Calculated properties

| crystal | symmetry | case | method | remark | result | expt. |
|---|---|---|---|---|---|---|
| half-Heusler MnNiSb | - | - | PBEsol | - | cell length a 5.819 Å; calculated density 7.933 g/cm3; ⟨d_NN⟩ 2.520 Å; shortest interatomic contact 2.520 Å | a = 5.929 Å (C1_b), density = 7530 kg/m³ (C1_b half-Heusler) |
| δ-Pd2Al3 | P-3m1 | (10-10) surface, 7.3 Å film | r2SCAN+rVV10 | - | electronic DOS in a window of about ±0.2 eV centered on the Fermi energy 0.319 states/eV per atom | - |
| Ga2Pt2Ca(100) slab | P4/nmm | 8.2-Å-thick slab | r2SCAN | - | ⟨d_NN⟩ 2.601 Å; film thickness t from the outermost nuclear positions 6.775 Å; shortest interatomic contact 2.454 Å | - |
| Mg3Se2S | Pm | - | PBEsol | - | formation energy -1.28 eV atom⁻¹ | - |
| Cu3Se2Cl2 | I2_13 | - | r2SCAN | - | cell length a 8.520 Å; calculated density 4.505 g/cm3; ⟨d_NN⟩ 2.301 Å; average distance d_avg from Se to the 3 nearest atoms 2.285 Å | - |
| tetragonal strontium hafnium oxide | - | Sr-site Mg, site fraction 1/6 | AM05 | doubtful: it includes the strain energy of another functional's geometry | substitution energy E_sub 2.95 eV | - |
| Al3Cr | I4/mmm | Cr-site W, site fraction 1/8 | r2SCAN | - | electronic DOS in a window of about ±0.4 eV centered on the Fermi energy 0.289 states/eV per atom; spin polarisation near the Fermi level -12.44 %; total magnetization of the cell 1.142 μB; maximum spin magnetic moment on a single atom 2.980 μB | - |
| IrCo4Ni2 | R3m | - | PBEsol | - | cell volume per atom 11.2 Å3/atom | - |
| MgRbBO3 | P2_13 | - | r2SCAN | - | cell length a 6.929 Å | - |
| hcp aluminium | P6_3/mmc | Li substitutional, Li doping level: 6.25% | PBEsol | - | electronic DOS in a window of about ±0.4 eV centered on the Fermi energy 0.433 states/eV per atom | - |
| FeSi-type AlPt | - | Pt-site Fe, site fraction 1/16 | PBEsol+DMFT | - | largest screened d-shell local moment in the paramagnetic phase 1.718 μB; maximum short-time (τ = 0) d-shell moment 2.168 μB | - |
| SnCu2Au2 | P4/mbm | - | optB88-vdW | - | electronic DOS in a window of about ±0.4 eV centered on the Fermi energy 0.270 states/eV per atom | - |
| Zn3Ni2Ba | Cmcm | - | r2SCAN | - | formation energy -0.24 eV atom⁻¹ | - |
| ordered W0.4Mo0.6S1.2Se0.8 | Cm | 2D sheet, thickness of 2 layers | HISS+SOC | - | E_vac − E_CBM 4.09 eV | - |
| Sb2AsSe2 | C2/m | 2D sheet, 1 ML | rVV10 | - | cleavage energy E_cl 0.56 J/m^2 | - |
| WTaGe(10-10) slab | P-62m | 12.2-Å-thick slab | r2SCAN+SOC | - | workfunction 4.63 eV | - |